According to DFT (PBEsol), an individual Os atom on the (0001) surface of Hf has a distance to the closest Hf atom at the energetically most favorable site of 2.48 Å, an adatom height at the lowest-energy site, relative to the outermost atom of the clean surface of 1.73 Å and a magnitude of the Hirshfeld atomic spin population N↑ − N↓ of the adatom at the minimum-energy site of 0.00 Bohr magnetons.